DFT results

Q: What does rigid-ion Morse (force field) give for LiNbO3-type zinc tin trioxide (-0.75% (11-20) biaxial strain)?
A: The strain energy Es is 1.348 meV per atom and the average in-plane stress (tensile positive) is -2.622 GPa.

Q: What does GAM give for NiAgAl₂ in Fm-3m, cubic?
A: The density of states N(E) averaged over approximately EF ± 0.2 eV is 0.238 states/eV per atom, the avg. Fermi velocity vF is 10.57 10⁵ m/s, the modulus of rigidity (Hill average) is 49.98 GPa, the VRH-averaged elastic modulus E is 132.3 GPa, the C11 is 151.0 GPa and the C12 is 112.0 GPa.

Q: What does r2SCAN0 give for beta-Y2Si2O7 in C2/m (at 3 GPa)?
A: The calculated smallest valence-to-conduction band gap at the same k-point is 7.730 eV.

Q: What does DFT-PBEsol give for CrTi₂HfN₄ in R3m, rhombohedral?
A: The average volume per atom is 9.6 Å³ per atom.

Task: estimate the HSE06+D3 result for La₂PbI₂ in R-3m, rhombohedral (-0.5% (001) biaxial strain).
Answer: calculated smallest valence-to-conduction band gap at the same k-point 0.817 eV, median optical transition energy E_med 2.707 eV, strain energy Es 0.396 meV per atom and average in-plane stress (tensile positive) -0.308 GPa

Q: What does MACE-MPA-0 (machine-learned potential) give for Nb2TiTaC4 in P3m1?
A: The average volume per atom is 12.9 Å³ per atom.

Task: estimate the DFT (r2SCAN) result for Ge₆Se₅Te in C2/m, monoclinic (P = 0.5 GPa).
Answer: longest center-to-vertex distance in the Te coordination polyhedron 2.943 Å and (V − V0)/V0 -1.286 %

Task: estimate the hybrid DFT (HSE06) result for AgCu₂GaTe₄ in Pmm2, orthorhombic (remark: doubtful: it includes the strain energy of another functional's geometry).
Answer: energy per atom referenced to the I-42m atomic arrangement 7.543 meV per atom

Q: What does DFT-PBEsol give for Mg₂SnGeO₆ in C2/m, monoclinic?
A: The formation enthalpy is -2.07 eV/atom.

Task: estimate the r2SCAN+rVV10 result for FeCo₄Pt in P6/mmm, hexagonal (shear strain of +3% between the [0001] and [11-20] directions) (remark: doubtful: the average over energy may be far from the value at the Fermi level itself, and can even change the other way).
Answer: density of states N(E) averaged over approximately EF ± 0.2 eV 0.710 states/eV per atom

Task: estimate the DFT-PBEsol result for MnFe₃N₄ in Pmm2, orthorhombic (remark: doubtful: the average over energy may be far from the value at the Fermi level itself, and can even change the other way).
Answer: density of states N(E) averaged over approximately EF ± 0.4 eV 0.749 states/eV per atom

Task: estimate the rVV10 result for fcc argon (P = 8 GPa).
Answer: average electron effective mass 0.44 mₑ
Experiment gives Ar (solid, Fm-3m) at ambient pressure an electron mass of 0.5 m_e (from Wannier series of Xe impurity, impurity exciton spectra).

Task: estimate the DFT-PBEsol result for Tl2RbAsF6 in Fm-3m (on the lattice of Cs2RbAsF6).
Answer: lowest photon energy hν with α ≥ 10 μm⁻¹ 5.117 eV, power reflection coefficient at 589 nm 9.576 %, n at 589 nm 1.896, optical constant k at λ = 589 nm 0.000, n at 193 nm 1.598 and optical constant k at λ = 193 nm 1.060

Task: estimate the BEEF-vdW result for Pt2Se3 in R-3m (-3% biaxial strain in the (0001) plane).
Answer: density of states N(E) averaged over approximately EF ± 0.2 eV 0.246 states/eV per atom, strain energy Es 19.10 meV per atom and average in-plane stress (tensile positive) -4.378 GPa

Task: estimate the N12-SX result for Mg2MnWO6 in P21/c (spins alternating (001) planes) (remark: doubtful: it includes the strain energy of another functional's geometry).
Answer: energy referenced to the solution from a ferromagnetic initial guess -6.54 meV per Mn atom

Task: estimate the DFT-PBEsol result for Hg₃Zn₄S₃Te₄ in R3m, rhombohedral.
Answer: average volume per atom 26.8 Å³ per atom

Q: What does DFT (r2SCAN) give for Co₂PdGeSi₂ in P4/mmm, tetragonal?
A: The density of states N(E) averaged over approximately EF ± 0.2 eV is 0.351 states/eV per atom, the electron spin polarization in an energy window around EF is -6.80 % and the highest spin magnetic moment among all atomic sites is 0.784 Bohr magnetons.

Task: estimate the vdW-DF3-opt2 result for SrAsF in Cmcm.
Answer: calculated energy gap 0.00 eV

Task: estimate the hybrid DFT (HSE06) result for Ba₂PtCu in Amm2, orthorhombic.
Answer: formation enthalpy -0.47 eV/atom

Q: What does PET-OMat-S (machine-learned potential) give for Pt₅NiZn₄ in P4/mmm, tetragonal?
A: The C44 is 79.77 GPa, the νH is 0.346, the speed of sound (longitudinal, polycrystalline) is 4.161 km/s, the speed of sound (shear waves, polycrystal) is 2.018 km/s and the Debye temperature from elastic constants is 277.8 K.

Task: estimate the DFT (r2SCAN) result for Zn₂SnPbW₂O₁₂ in P-3, trigonal.
Answer: calculated energy gap 1.94 eV

Q: What does MACE-MPA-0 (machine-learned potential) give for TaMoNi₁₂Ga₂ in I4/mmm, tetragonal?
A: The lowest zone-centre optic mode frequency (negative when imaginary) is 105.6 1/cm.

Task: estimate the N12-SX result for Cs2PbTe2 in Ibam.
Answer: calculated energy gap 2.10 eV

Q: What does hybrid DFT (HSE06) give for Ru₇Ni in P2/m, monoclinic (lattice parameters set to Fe₇Ni values)?
A: The calculated energy gap is 0.00 eV.